According to r2SCAN + T-matrix and Boltzmann transport, a H interstitial in zinc-blende AlAs [F4̄3m, cubic] (charge -1, no free-carrier scattering, 1e20 defects/cm³) (remark: this method missed its lab check on dopants that give free carriers; the defect's scattering is probably a little low) has a suppression of the phonon thermal conductivity at 300 K of 56 % and a Δ(1/κ) at 300 K of 13 m K/kW. According to r2SCAN + T-matrix and Boltzmann transport, Ta on the Ga site in hexagonal GaN (charge +2, no free-carrier scattering, 1e20 defects/cm³, averaged over directions) (remark: this method missed its lab check on dopants that give free carriers; the defect's scattering is probably a little low) has a suppression of the phonon thermal conductivity at 300 K of 58 % and a Δ(1/κ) at 300 K of 5.7 m K/kW. At the HSE06 (partly with r2SCAN force constants) + T-matrix and Boltzmann transport level, Rh on the Si site in 4H-SiC (4H polytype, hexagonal (h) Si site, charge +1, no free-carrier scattering, 1e20 defects/cm³, averaged over directions) (remark: the same calculation in r2SCAN missed its lab check on dopants that give free carriers; the defect's scattering is probably a little low; from a small supercell, whose images affect the defect strongly) shows a suppression of the phonon thermal conductivity at 300 K of 62 % and a Δ(1/κ) at 300 K of 3.4 m K/kW. According to HSE06 (partly with r2SCAN force constants) + T-matrix and Boltzmann transport, N on As's site in zinc-blende InAs [F-43m] (neutral, 1e20 defects/cm³) (remark: the same calculation in r2SCAN missed its lab check) has a suppression of the phonon thermal conductivity at 300 K of 23 % and a Δ(1/κ) at 300 K of 11 m K/kW. According to HSE06 (partly with r2SCAN force constants) + T-matrix and Boltzmann transport, a Se substitutional in diamond-cubic Ge [Fd3̄m, cubic] (charge +1, 1 unpaired electron, no free-carrier scattering, 1e20 defects/cm³) (remark: the same calculation in r2SCAN missed its lab check on dopants that give free carriers; leaves out scattering by the defect's spin or reorientation; from a small supercell, whose images affect the defect strongly) has a suppression of the phonon thermal conductivity at 300 K of 40 % and a Δ(1/κ) at 300 K of 10 m K/kW. According to PBEsol (partly with r2SCAN force constants) + T-matrix and Boltzmann transport, interstitial Si in zinc-blende AlP [F-43m] (charge +2, no free-carrier scattering, 1e20 defects/cm³) (remark: the same calculation in r2SCAN missed its lab check on dopants that give free carriers; the defect's scattering is probably a little low) has a suppression of the phonon thermal conductivity at 300 K of 58 % and a Δ(1/κ) at 300 K of 17 m K/kW. According to HSE06 (partly with r2SCAN force constants) + T-matrix and Boltzmann transport, Mg on Si's site in zinc-blende GeSi [F-43m] (ordered model, charge -2, no free-carrier scattering, 1e20 defects/cm³) (remark: the same calculation in r2SCAN missed its lab check on dopants that give free carriers; the change in the bonds probably reaches beyond the atoms calculated; the real, disordered material conducts heat much less well) has a suppression of the phonon thermal conductivity at 300 K of 61 % and a Δ(1/κ) at 300 K of 12 m K/kW. According to PBEsol (partly with r2SCAN force constants) + T-matrix and Boltzmann transport, Cr on In's site in bixbyite In2O3 [Ia-3] (C2-symmetric In site, charge +1, 2 unpaired electrons, no free-carrier scattering, 1e20 defects/cm³) (remark: the same calculation in r2SCAN missed its lab check on dopants that give free carriers; the defect's scattering is probably a little low; leaves out scattering by the defect's spin or reorientation) has a suppression of the phonon thermal conductivity at 300 K of 7.0 % and a Δ(1/κ) at 300 K of 5.8 m K/kW.